Within RPBE, Sn diffusion along the coincidence interface of Mo(110) with Ti-terminated TiN(111) (matched at 14:13 surface cells, rotated by 0.8°, TiN strained by 0.2% and -2.7%) (remark: the same calculation in r2SCAN missed its lab check; an idealized interface) is found to have a migration barrier of the pair of substitutional Sn and a vacancy on Mo sites (along [-111]) of 1.71 eV and a migration barrier of the pair of substitutional Sn and a vacancy on Mo sites (along [1-12]) of 1.71 eV.